DFT results

When Al5IrTi2 (C2/m) is calculated with r2SCAN+D3(BJ)-ATM, the density of electronic states g(E) within roughly 0.2 eV on either side of the Fermi level is 0.472 states/eV per atom.

When AuGa (P21/m) (on the lattice of AuAl) is calculated with r2SCAN, the density of electronic states g(E) within roughly 0.2 eV on either side of the Fermi level is 0.227 states/eV per atom, the Hill-averaged shear modulus G_H is 39.60 GPa, the Young's modulus (Voigt–Reuss–Hill average) is 107.2 GPa, the Poisson's ratio from the Hill-averaged bulk and shear moduli is 0.353, the longitudinal wave speed c_L in a polycrystal is 3.670 km s⁻¹ and the polycrystalline transverse sound velocity is 1.748 km s⁻¹.

We ran PBEsol on PbTe5Zn4 (I4/mmm) and found that its density of electronic states g(E) within roughly 0.2 eV on either side of the Fermi level is 0.391 states/eV per atom.

When Al3CePt2 (P6/mmm) is calculated with r2SCAN, the density of electronic states g(E) within roughly 0.2 eV on either side of the Fermi level is 0.896 states/eV per atom.

We ran TM on B4Co3Fe (Pmm2) and found that its density of electronic states g(E) within roughly 0.2 eV on either side of the Fermi level is 0.398 states/eV per atom, its spin polarization around the Fermi energy is 8.00 % and its highest spin magnetic moment among all atomic sites is 0.912 μ_B.

We ran PBEsol on Ag7Co (Fm-3m) (remark: not the ground state; doubtful) and found that its density of electronic states g(E) within roughly 0.2 eV on either side of the Fermi level is 0.579 states/eV per atom.

When Cd6LaSc (P4/mmm) (-0.8% biaxial strain in the (001) plane) is calculated with r2SCAN, the density of electronic states g(E) within roughly 0.2 eV on either side of the Fermi level is 0.357 states/eV per atom, the E_strain is 0.329 meV per atom and the average in-plane normal stress (+ tensile, − compressive) is -0.441 GPa.

When W (Pm-3n) (-0.5% uniaxial strain along [110]) is calculated with r2SCAN (remark: doubtful), the density of electronic states g(E) within roughly 0.2 eV on either side of the Fermi level is 0.326 states/eV per atom.

We ran LDA on Sb3Sn (R-3m) (+2% uniaxial strain along [11-20]) and found that its density of electronic states g(E) within roughly 0.2 eV on either side of the Fermi level is 0.317 states/eV per atom.

When AuS (Fm-3m) is calculated with vdW-DF3-opt2, the density of electronic states g(E) within roughly 0.2 eV on either side of the Fermi level is 0.462 states/eV per atom, the mean carrier speed at the Fermi energy is 9.971 10⁵ m/s and the relative energy vs. the P21/c polymorph is 158.6 meV per atom.

We ran AM05 on Ni3Ti2 (Cmcm) and found that its density of electronic states g(E) within roughly 0.2 eV on either side of the Fermi level is 0.725 states/eV per atom.

We ran WC on CoTa (Pm-3m) (remark: not the ground state) and found that its density of electronic states g(E) within roughly 0.2 eV on either side of the Fermi level is 0.935 states/eV per atom, its mean carrier speed at the Fermi energy is 2.684 10⁵ m/s, its spin polarization around the Fermi energy is 2.24 % and its highest spin magnetic moment among all atomic sites is 1.401 μ_B.

When CsI3Ti (P63/mmc) (+2% biaxial strain in the (10-10) plane, other dimensions held) is calculated with LDA, the density of electronic states g(E) within roughly 0.2 eV on either side of the Fermi level is 0.888 states/eV per atom, the spin polarization around the Fermi energy is 84.12 % and the highest spin magnetic moment among all atomic sites is 1.207 μ_B.

We ran PBEsol on PdTi (Pm-3m) (at 16 GPa) and found that its density of electronic states g(E) within roughly 0.2 eV on either side of the Fermi level is 1.423 states/eV per atom, its mean carrier speed at the Fermi energy is 3.932 10⁵ m/s, its elastic stiffness constant C11 is 188.1 GPa, its elastic stiffness constant C12 is 263.3 GPa and its elastic stiffness constant C44 is 69.67 GPa.

When AlAuB4 (P6/mmm) (at 6 GPa) is calculated with PBEsol, the density of electronic states g(E) within roughly 0.2 eV on either side of the Fermi level is 0.129 states/eV per atom.

We ran PBEsol on AgCu5Ta2Ti2 (P4mm) and found that its density of electronic states g(E) within roughly 0.2 eV on either side of the Fermi level is 0.714 states/eV per atom, its spin polarization around the Fermi energy is -1.88 % and its highest spin magnetic moment among all atomic sites is 0.187 μ_B.